[MACE-MPA-0 (machine-learned potential)] Pb2AlTaO6 (R-3, rhombohedral): formation energy = -2.36 eV/atom
[HSE06] W2SO5 (P4mm, tetragonal): formation energy = -1.76 eV/atom
[PBEsol] B2 caesium iodide, under an applied pressure of 0.5 GPa: bulk modulus = 15 GPa; vs measured: CsI (Pm-3m) at ambient pressure: bulk modulus = 12.5 GPa (isothermal, piston-cylinder compression)
[PBEsol] ordered Ti0.5Zr1.5Ga (Fmm2, orthorhombic): formation energy = -0.45 eV/atom